When AuNiBa$_4$ (No. 12) is calculated with r2SCAN, the average Ni-site bond length (6 nearest neighbors) is 3.111 angstrom. We ran SCAN on Cs2Rb2Mg4Sb3As (I4mm) and found that its formation energy per atom is -0.69 eV per atom. When gamma′-Ni3Al (Pm-3m) (+1.6% uniaxial strain along [111]) is calculated with LDA, the average volume per atom is 10.7 Å³/atom. When SnMo$_2$S$_2$Se$_4$ (No. 156) is calculated with HSE06, the theoretical minimum vertical band gap is 1.302 eV.